ωB97M-V/SMD//B3LYP-D4 gives the intermediate in the aqueous oxidation of the Ge-Si bond of GeH-Si at a corner of a ten-atom cage cut from silicon and capped with H, as on a (111) face, with Si elsewhere (a cluster model of SiGe) by H2O2 (3 further explicit waters, etchant at 1 mol/L, multistep oxidation; at this point: with the bond whole) a Ge-Si Wiberg bond order (bond to the leaving group) of 0.69, an IAO charge on the central Ge atom of -0.24 e and a leaving Si atom charge (IAO) of 0.56 e.